Simulation summary

1. triclinic PrCu16Zn7AlGe7S32 in P1: B3LYP (remark: 4f moments left out) total magnetic moment per atom 0.00 μB/atom
2. tetragonal Hf2GeAs3 in P-4m2, (001) facet: r²SCAN surface energy per unit area 0.89 J/m²
3. orthorhombic LaSi in Cmcm: r²SCAN incompressibility 66 GPa
4. MgTiO2 in P63/mmc: r²SCAN calculated density 4.63 g cm⁻³, ΔE vs. competing phases 53 meV/atom, cohesive energy 5.85 eV atom⁻¹
5. P2O3 in P-1: HSE06+D3 total magnetic moment per atom 0.00 μB/atom
6. monoclinic KMnS2 in C2/c: r²SCAN calculated density 2.44 g cm⁻³, ΔE vs. competing phases 42 meV/atom, cohesive energy 3.63 eV atom⁻¹
7. orthorhombic AgHgSI in P212121: r2SCAN+rVV10 total magnetic moment per atom 0.00 μB/atom
8. tetragonal KAlSe2 in I4/mcm: HSE06 calculated minimum direct energy gap 3.97 eV, calculated band gap including spin-orbit coupling 3.84 eV
9. trigonal BaCa7Mn15BeP16 in P3m1: r²SCAN calculated density 3.68 g cm⁻³, ΔE vs. competing phases 30 meV/atom, cohesive energy 4.03 eV atom⁻¹
10. monoclinic Sr11Sb4Te5 in Cc: r2SCANh total magnetic moment per atom 0.00 μB/atom
11. monoclinic Cu2HgSiTe2Se2 in C2: r2SCAN+rVV10 incompressibility 62 GPa
12. trigonal K2W6Se3S3 in P-3: HSE06 calculated minimum direct energy gap 0.30 eV
13. monoclinic Sc7Al9O24 in Cm: r²SCAN formation energy from the elements -3.51 eV atom⁻¹
14. GaRhO3 in R-3: r²SCAN rigidity modulus 92 GPa, E-modulus 244 GPa
15. tetragonal Fe7Al in I4/mmm: r²SCAN total magnetic moment per atom 2.20 μB/atom
16. orthorhombic Hf2ZrGe3Sb2Te in Pnma: r2SCAN+rVV10 rigidity modulus 73 GPa, E-modulus 178 GPa
17. tetragonal BiPtI in P4/nmm: r2SCAN+rVV10 total magnetic moment per atom 0.00 μB/atom
18. CdThSe3 in Cmcm: r2SCAN+rVV10 formation energy from the elements -1.49 eV atom⁻¹
19. MgHgTe2 in I-42d: HSE06 with spin-orbit coupling offset of the lowest direct bandgap above the fundamental bandgap (HSE06 hybrid functional with spin–orbit interaction) 0.00 eV, Eg(HSE06) − Eg(HSE06+SOC) 0.29 eV
20. monoclinic Si15O8N14 in Cc, (100) facet: r²SCAN (remark: may be polar) surface energy per unit area 2.39 J/m²
21. trigonal CuTe in P-3m1, (0001) facet: r²SCAN work function φ 5.75 eV
22. tetragonal CoIr2Pt2Al4 in I4/mmm: r²SCAN volume per atom 13.4 Å3/atom
23. UHf3C4 in C2/m, (001) surface: r²SCAN surface energy per unit area 0.96 J/m²
24. rhombohedral Mg6Cu6Be in R-3m: r²SCAN formation energy from the elements -0.10 eV atom⁻¹